{"formula": "bismuth(III) phosphate (BiPO4)", "sg": "C2/c, No. 15", "xc": "r²SCAN+rVV10", "largest acousto-optic figure of merit for longitudinal sound [10⁻¹⁵ s³/kg]": 1.55, "largest Brillouin figure n⁷p²/ρv [10⁻⁹ m² s/kg]": 44.8}